Calculated properties

Li2HgSn (F-43m) by r2SCAN -> formation energy -0.35 eV atom⁻¹